DFT results

Ba2Ca3Si2N6 (C2/c) by r2SCAN meta-GGA => ρ 4.21 g/cc, energy above the convex hull of competing phases -3 meV atom⁻¹, cohesive energy (E_coh) 4.99 eV atom⁻¹